Calculated properties

Q: What does optB88-vdW give for Ti4CoCu8Al3 [P4/mmm] (at 16 GPa)?
A: The magnetic moment is 0.2 Bohr magnetons per atom.